Calculated properties

1. clean Cu(111) vs. SiOCH modelled as methylated a-SiO2 with 2.8 Si-CH3/nm² and 1.4 OH/nm², initial uptake of (2,4-dimethylpentadienyl)(ethylcyclopentadienyl)ruthenium with no inhibitor, gas-phase precursor at a pressure of 10 Pa: transition-state theory on rev-vdW-DF2//r2SCAN+rVV10 (no better than guessing on published processes) (remark: this method missed its lab check on sticking probabilities; first steps on ideal surfaces, not a film's selectivity; one patch of a glass that a learned potential made; the limits are for a further step that takes 1 s or no time; the slab may have a lower form; this approach missed its lab check on selectivity; uptake on Cu(111) may be too high; uptake on SiOCH may be too low) lower bound on the uptake rate on Cu(111) relative to that on SiOCH at 150 °C, as log10 4.3, log10(uptake rate on Cu(111) / uptake rate on SiOCH) at 150 °C, upper limit 5.8